Calculated properties

r²SCAN run on Zr2CoNi9 (P4/mmm) finished: N(E) within ~0.4 eV of E_F = 0.592 states/eV per atom, spin polarisation near the Fermi level = -66.70 %, highest spin magnetic moment among all atomic sites = 2.221 μ_B